First-principles data

DFT-LDA gives the (010) surface of Si2N2O (Cmc21) (11.1 Å film) an electron affinity (EA) of 3.92 eV.
DFT (PBEsol) predicts that a 2D form of ordered Hf0.5Zr0.5S2 has an electron affinity (EA) of 5.33 eV.
PBE+D3 gives the (100) facet of KC (Immm) (9.3 Å thick layer) an electron affinity (EA) of 0.79 eV.
As measured, ZrO2 (phase not stated) has an electron affinity of 2.5 eV. DFT-LDA predicts that the (100) facet of t-zirconia (9.1 Å thick layer) has an electron affinity (EA) of 2.63 eV.